Computed values

1. CoW on amorphous SiO2: DFT-r2SCAN (remark: a learned potential made the glass) effective work function 4.364 eV, work function of the parted electrode 4.454 eV
2. crystalline W3Ti/a-ZrO2 stack, interfacial oxygen 2 nm⁻²: DFT-r2SCAN (remark: a learned potential made the glass; this method failed its lab check) effective work function 3.872 eV
3. crystalline Zr3VN4 on amorphous Al2O3: DFT-r2SCAN (remark: a learned potential made the glass; this method failed its lab check) effective work function 3.228 eV
4. Zn/a-HfSiO4 stack: DFT-r2SCAN (remark: a learned potential made the glass; this method failed a lab check: effective work function on HfO₂) effective work function 4.067 eV
5. Nb3Lu/a-Al2O3 stack: DFT-r2SCAN (remark: a learned potential made the glass; this method failed a lab check: effective work function on HfO₂) effective work function 3.477 eV
6. crystalline Pt3Ta/a-ZrO2 stack, interfacial oxygen 2 nm⁻²: DFT-r2SCAN (remark: a learned potential made the glass; this method failed its lab check) effective work function 4.853 eV
7. crystalline Ta3WN4/a-Al2O3 stack, interfacial oxygen 2 nm⁻²: DFT-r2SCAN (remark: a learned potential made the glass; this method failed its lab check) effective work function 5.607 eV
8. Al3Ga/a-SiO2 stack: DFT-r2SCAN (remark: a learned potential made the glass) effective work function 3.907 eV, work function of the parted electrode 4.151 eV, unrelaxed work of separation 0.830 J/m²
9. Be3Co/a-Al2O3 stack: DFT-r2SCAN (remark: a learned potential made the glass; this method failed a lab check: effective work function on HfO₂) effective work function 3.726 eV
10. crystalline Ti3MoC4/a-Al2O3 stack: DFT-r2SCAN (remark: a learned potential made the glass; this method failed its lab check) effective work function 4.433 eV
11. largely disordered AlCd/a-ZrO2 stack, interfacial oxygen 2 nm⁻²: DFT-r2SCAN (remark: a learned potential made the glass; this method failed its lab check) effective work function 3.613 eV
12. In3Ru/a-SiO2 stack: DFT-r2SCAN (remark: a learned potential made the glass) effective work function 4.077 eV, work function of the parted electrode 4.052 eV, unrelaxed work of separation 0.078 J/m²
13. largely disordered AlSr on amorphous HfO2 with 7 O/nm² between them: DFT-r2SCAN (remark: a learned potential made the glass; this method failed its lab check) effective work function 3.323 eV
14. largely disordered Ni3Y on amorphous Al2O3 with 7 O/nm² between them: DFT-r2SCAN (remark: a learned potential made the glass; this method failed its lab check) effective work function 4.160 eV
15. crystalline MoTc/a-HfO2 stack: DFT-r2SCAN (remark: a learned potential made the glass; this method failed its lab check) effective work function 4.040 eV
16. Zr3Pd/a-HfO2 stack: DFT-r2SCAN (remark: a learned potential made the glass; this method failed a lab check: effective work function on HfO₂) effective work function 3.491 eV
17. crystalline Hf3WC4/a-HfO2 stack, interfacial oxygen 4.5 nm⁻²: DFT-r2SCAN (remark: a learned potential made the glass; this method failed its lab check) effective work function 3.752 eV
18. largely disordered MoSr on amorphous Al2O3 with 4.5 O/nm² between them: DFT-r2SCAN (remark: a learned potential made the glass; this method failed its lab check) effective work function 2.867 eV
19. crystalline HfTi on amorphous Al2O3 with 7 O/nm² between them: DFT-r2SCAN (remark: a learned potential made the glass; this method failed its lab check) effective work function 3.214 eV
20. largely disordered Pb3Mo/a-HfO2 stack, interfacial oxygen 4.5 nm⁻²: DFT-r2SCAN (remark: a learned potential made the glass; this method failed its lab check) effective work function 4.536 eV
21. V3Co/a-ZrO2 stack: DFT-r2SCAN (remark: a learned potential made the glass; this method failed a lab check: effective work function on HfO₂) effective work function 3.963 eV
22. crystalline Ta3Re on amorphous ZrO2 with 2 O/nm² between them: DFT-r2SCAN (remark: a learned potential made the glass; this method failed its lab check) effective work function 3.607 eV
23. Hf3Cr on amorphous Al2O3: DFT-r2SCAN (remark: a learned potential made the glass; this method failed a lab check: effective work function on HfO₂) effective work function 3.549 eV
24. crystalline Re3Hf/a-Al2O3 stack, interfacial oxygen 7 nm⁻²: DFT-r2SCAN (remark: a learned potential made the glass; this method failed its lab check) effective work function 4.565 eV